First-principles data

formula & symmetry & functional & result \\
\hline
SbP$_2$ & #12 & r2SCAN+rVV10 & nearest neighbours (P–P) 2.20 Å; nearest neighbours (Sb–P) 2.57 Å \\
Na2MnZr2Te6 & C2/m & r2SCAN+rVV10 & nearest neighbours (Mn–Te) 2.91 Å; nearest neighbours (Zr–Te) 2.91 Å; nearest neighbours (Na–Te) 3.16 Å \\
BaCo$_6$Ga$_{12}$ & #166 & r²SCAN & nearest neighbours (Co–Ga) 2.37 Å; nearest neighbours (Ba–Ga) 3.31 Å \\
MgWTe$_3$O$_{12}$ & #3 & r²SCAN & nearest neighbours (Te–O) 1.88 Å; nearest neighbours (W–O) 1.89 Å; nearest neighbours (Mg–O) 2.01 Å \\
Mn$_3$In$_2$Br$_8$ & #12 & r2SCAN+U+rVV10 & nearest neighbours (Mn–Br) 2.65 Å; nearest neighbours (In–Br) 3.16 Å \\
IrZn & #12 & r²SCAN & nearest neighbours (Ir–Zn) 2.60 Å \\
Y7Ge3N2 & Cmmm & r²SCAN & nearest neighbours (Y–N) 2.29 Å; nearest neighbours (Y–Ge) 3.05 Å \\
α-dicalcium silicate hydrate (Ca$_2$SiO$_3$(OH)$_2$) & - & r²SCAN & nearest neighbours (H–O) 0.97 Å; nearest neighbours (Si–O) 1.61 Å; nearest neighbours (Ca–O) 2.26 Å \\
HfPt2Zn3 & P6/mmm & r²SCAN & nearest neighbours (Zn–Zn) 2.52 Å; nearest neighbours (Pt–Zn) 2.61 Å; nearest neighbours (Hf–Pt) 2.91 Å \\
AgIrTe$_2$ & #166 & r2SCAN+rVV10 & nearest neighbours (Ag–Te) 2.65 Å; nearest neighbours (Ir–Te) 2.65 Å \\
K5CuO2(CO3) & Aem2 & r²SCAN & nearest neighbours (C–O) 1.29 Å; nearest neighbours (Cu–O) 1.78 Å; nearest neighbours (K–O) 2.54 Å \\
Ac$_2$NiScO$_6$ & #12 & r2SCAN+U & nearest neighbours (Ni–O) 1.90 Å; nearest neighbours (Sc–O) 2.06 Å; nearest neighbours (Ac–O) 2.51 Å \\
ZrFe$_4$Zn$_8$ & #139 & r²SCAN & nearest neighbours (Fe–Zn) 2.49 Å; nearest neighbours (Zr–Zn) 2.91 Å \\
KYP4O12 & P21 & r²SCAN & nearest neighbours (P–O) 1.48 Å; nearest neighbours (Y–O) 2.28 Å; nearest neighbours (K–O) 2.75 Å \\
La$_{11}$Pd$_4$Ag$_9$ & #65 & r²SCAN & nearest neighbours (La–Pd) 3.00 Å; nearest neighbours (Pd–Ag) 3.05 Å; nearest neighbours (La–Ag) 3.23 Å \\
BiCu$_2$VO$_6$ & #2 & r2SCAN+U & nearest neighbours (V–O) 1.66 Å; nearest neighbours (Cu–O) 1.92 Å; nearest neighbours (Bi–O) 2.19 Å \\